First-principles data

Compound & Space group & Method & Stiffness coefficient c$_{44}$ [GPa] & Stiffness coefficient c$_{55}$ [GPa] & Stiffness coefficient c$_{66}$ [GPa] & Stiffness coefficient c$_{15}$ [GPa] & Stiffness coefficient c$_{25}$ [GPa] & Stiffness coefficient c$_{35}$ [GPa] \\
\hline
Ba$_2$Ag$_2$TeSe$_2$ & C2/m, monoclinic & r2SCAN+rVV10 & 8.6 & 15.6 & 24.8 & -1.4 & 3.5 & -7.4 \\